Compound; Symmetry; Case; Theory; Remark; Surface formation energy [J/m²]
SnIn2Sr2S7; No. 11; (102) facet; r2SCAN+rVV10; -; 0.70
Ta2MgO6; No. 60; (310) facet; r2SCAN meta-GGA; -; 1.26
ZnCd2Se2S; No. 44; (100) facet; r2SCAN+rVV10; -; 0.49
Bi2Pt2Cs; No. 139; (105) facet; r2SCAN+rVV10; -; 0.30
A15 V3Si; Pm-3n; (111) surface; DFT (PBEsol); -; 2.85
LaBa3O4; No. 12; (100) facet; r2SCAN meta-GGA; -; 0.38
Ga3ZrY; No. 71; (001) facet; r2SCAN meta-GGA; -; 0.86
Sn3WO6; C2/c; (112) surface; r2SCAN+rVV10; perhaps lowered by a distortion; 0.25
HfZnN2; No. 33; (011) facet; r2SCAN meta-GGA; may be polar; 1.93
Nb2Sr3O7; No. 139; (101) facet; r2SCAN meta-GGA; -; 1.10
MnGaAl2; P42/mnm; (212) surface; r2SCAN meta-GGA; -; 1.41
AlPtTh; No. 189; (11-21) facet; r2SCAN meta-GGA; -; 1.41
Ba2MgSi2O7; C2/c; (010) surface; r2SCAN+rVV10; -; 0.96
Ir3Ti4; No. 2; (11-1) facet; r2SCAN meta-GGA; -; 2.13
Ac3TlO6; No. 36; (021) facet; r2SCAN meta-GGA; may be polar; 0.99
InZnAgTe3; No. 21; (021) facet; r2SCAN meta-GGA; -; 0.32
permingeatite (Cu3SbSe4); -; (112) facet; r2SCAN+rVV10; -; 0.45
TaGeH; No. 187; (20-21) facet; r2SCAN meta-GGA; -; 1.96
CaAg2Si2; I4/mmm; (112) surface; r2SCAN meta-GGA; -; 0.94
BiSn2Ga; No. 122; (100) facet; r2SCAN+rVV10; -; 0.65
Ta4Bi5NaO18; No. 8; (131) facet; r2SCAN meta-GGA; -; 0.95
MgLa2Sb4; No. 115; (111) facet; r2SCAN+rVV10; -; 0.80
Al4V2Sc; No. 139; (321) facet; r2SCAN meta-GGA; -; 1.93
Li6Sr5; Cmmm; (081) surface; DFT (PBEsol); -; 0.41